Simulation summary

Within r²SCAN+rVV10, interstitial Cu in Mg2HfSn2Se8 in P43 is found to have a volume change on inserting one Cu atom of 6.2 Å³ and a change in total magnetic moment of the cell on adding one Cu atom of 0.00 μB.
A Cu(i) center in Mg2Sn3Se6S2 in P213 was studied in r²SCAN+rVV10, where its volume change on inserting one Cu atom equals 5.7 Å³ and its change in total magnetic moment of the cell on adding one Cu atom equals 0.00 μB.